First-principles data

Crystal	Symmetry	Case	Method	Remark	Calculated E_gap [eV]	observed
monoclinic HfSSe3Sn	No. 6	-	BEEF-vdW	doubtful: so small a gap may close between the k-points	0.07	-
triclinic NbPt14V	No. 2	-	HSE12s	-	0.00	-
triclinic Al2Ga2PSb3	No. 1	P1 ordering, 50% unlike pairs	B3LYP	-	1.87	-
monoclinic dibarium trisilicate	No. 4	-	HSEsol+SOC	-	6.18	-
rhombohedral N3Ti4	No. 166	-	PBEsol+DMFT	-	0.00	-
CrF6	R-3	-	HSE06	-	3.23	-
orthorhombic TaV6Zr	No. 38	at the lattice parameters of ZrTaNb6	HSEsol	-	0.00	-
monoclinic Cl6GaTl	No. 5	-	HSE06+D3	-	3.70	-
monoclinic AsHgP	No. 5	-	HSE06	-	0.00	-
WFe3Si2	P4/mmm	at 12 GPa	HSE06	-	0.00	-
monoclinic Rb4SeTe3	No. 6	(001) in-plane biaxial strain of -3%	M08-HX	-	3.74	-
cubic AgPd2Zn	No. 225	-	LDA	-	0.00	-
trigonal Ir2NiSi2	No. 164	at the lattice parameters of RuIr2Si2	TM	-	0.00	-
monoclinic CdGeNa2Se3Te	No. 8	at the lattice parameters of Ag2CdGeSe3Te	optB88-vdW	-	0.76	-
hexagonal BaFe2Si	No. 194	-	GGA-PBEsol	-	0.00	-
trigonal selenium	No. 152	-	LDA	-	1.18	band gap = 1.8 eV (grey (trigonal))
Pb2S3	P21/c	at 2 GPa	HSE06	-	1.82	-
rhombohedral Pb7SSe5Te	No. 160	[0001] axis strained uniaxially by +3%	HSE06	-	0.62	-
tetragonal Pd5SnTe2	No. 139	-	r²SCAN+D3(BJ)	-	0.00	-
K2NaFeBr6	Fm-3m	-	PBEsol+SOC	not the ground state	0.24	-
rhombohedral C3I3N3	No. 167	at p = 1.5 GPa	HSE06+D3	-	3.55	-
orthorhombic In2O8PTa	No. 65	at p = 6 GPa	DD-r²SCANH	-	3.63	-
Y6Rh2Al5SnGe4	Amm2	-	GGA-PBEsol	-	0.00	-
triclinic C10H6Se2	No. 2	(001) in-plane biaxial strain of +2%	PBEsol+D3	-	2.42	-
orthorhombic CaPb2SeTe2	No. 71	-	GGA-PBEsol	-	1.01	-
tetragonal AgAu4Sn3Sr2	No. 115	(001) in-plane biaxial strain of -1%	HSE06	-	0.00	-
cubic Al4MgSr	No. 216	-	HSE06	-	0.00	-
As2S3	Pnma	on the lattice of Sb2S3	rev-vdW-DF2	-	0.65	unstrained As2S3 (amorphous, glass): band gap = 2.4 eV (approximate value)
rhombohedral CdPb2SnTe4	No. 160	[0001] axis strained uniaxially by -1%	GW (G₀W₀@PBE)	-	0.42	-
triclinic C9H7As3	No. 2	at p = 2 GPa	HSE06+D3(BJ)	-	0.98	-
rhombohedral Ge4Si3	No. 160	-	HSE06	-	0.98	-
monoclinic C5H4N2O2	No. 11	at p = 2 GPa	r²SCAN+D3(BJ)	-	3.01	-